Computed values

Q: What does MACE-MPA-0 (machine-learned potential) give for chromium at the molybdenum position (next to 6 Se) in MoSeTe in P-6m2 (1/8 substitution) (remark: doubtful: it includes the strain energy of another functional's geometry)?
A: The substitution energy E_sub is 1.15 eV.

Q: What does DFT-PBE give for WHfO4 in P4/mmm?
A: The average volume per atom is 10.5 Å³ per atom.